Simulation summary

We ran rVV10 on monoclinic ScBr₂Cl in C2/m, #12 and found that its volume is 29 Å³/atom.